First-principles data

At the HSE06-D3(BJ)//r2SCAN+rVV10 level, the etch step (*O)SiF3 + HF(g) + H2O(g) → *OH + H2O(g) + SiF4(g) (HF breaking the last Si-O back bond, with H2O as the proton's relay; once the site has reacted with 2 HF) on amorphous SiO₂ with a free OH density of 1.4 nm⁻² (at the Si that starts bonded to F at 1.56, F at 1.57, F at 1.58 and O at 1.59 Å, whose 1.59 Å bond breaks, 1.45 nm² cell) (remark: not checked against measurements; one patch of a glass that a learned potential made; one site of one small amorphous model; the surface is metastable, as it has a lower form) shows an overall reaction energy (isolated reactants to isolated products) of 0.03 eV, a ΔE on going from isolated reactants to isolated products at the preferred site among those tested of -0.04 eV, an energy of the adsorbed products relative to the separated reactants of -0.97 eV and a ΔE for desorbing both volatile reaction products of 1.00 eV.
At the optB88-vdW//rev-vdW-DF2 level, the reaction RuCl2(CO)3* + AlCl2* → RuCl(CO)3* + AlCl3* on Al-terminated RuAl(100) (remark: this method puts whole depositions too far uphill) shows a Δ_rE for separately adsorbed species of -1.13 eV.
According to RPBE//rev-vdW-DF2, loss of one H from BH₂OC(CF₃)(CHC(CF₃)(O))* to form BHOC(CF₃)(CHC(CF₃)(O))* and H* on iridium (211) (remark: not checked against measurements; a bond is so stretched that an adsorbate may be little more than its pieces) has a Δ_rE for separately adsorbed species of -0.46 eV.
According to optB88-vdW//rev-vdW-DF2, splitting of Si(CH₃)₂(CHCH₂)* into co-products Si(CH₃)₂* and CH₂CH* on the (111) face of copper (remark: not checked against measurements) has a Δ_rE for separately adsorbed species of 0.98 eV.
According to rev-vdW-DF2, the surface reaction cyclo[C(CHCH₂)CHCHCHCH]* → cyclo[C(CCH₂)CHCHCHCH]* + H* on a δ-Ni₂Si(100) surface terminated by Ni (axes chosen so that b < a < c) (remark: not checked against measurements) has a Δ_rE for separately adsorbed species of 0.89 eV.
According to rev-vdW-DF2//r2SCAN+rVV10, the reaction O-H* + HfCp(NMe2)3 → O-Hf(C5H5)(NMe2)2* + HNMe2 (HfCp(NMe2)3 = (cyclopentadienyl)tris(dimethylamido)hafnium) at a full inhibitor layer of trichloro(propyl)silane (bound by Si(nPr)Cl3 + H* → SiC3H7Cl2* + HCl; 2.5 per nm²) on amorphous HfO₂ film surface with an areal OH density of 6.7/nm² (1.19 nm² cell) (remark: not checked against measurements; a spectator ligand has slipped on or left its metal; one patch of a glass that a learned potential made) has a ΔE_r for forming the adsorbed products from the non-interacting reactants of 1.45 eV.
According to RPBE//rev-vdW-DF2, the reaction CHCHCHC* + O* → CCHCHC* + OH* on Mo(110) (remark: not checked against measurements) has a Δ_rE for separately adsorbed species of 0.80 eV.
At the rev-vdW-DF2//r2SCAN+rVV10 level, the reaction OH* + BuSH → SBu* + H2O (BuSH = butanethiol) on OH/NH-covered β-Si₃N₄(0001), with 6.0 OH nm⁻² and 6.0 NH nm⁻² (1.50 nm² cell) (remark: not checked against measurements; the slab has a lower form) shows a ΔE_r for forming the adsorbed products from the non-interacting reactants of 0.32 eV, an overall reaction energy, separated reactants to separated products of 0.76 eV, an energy of the separated products relative to the separated reactants, with surface annealing of 0.33 eV and a reaction energy for desorption of the gaseous product of 0.44 eV.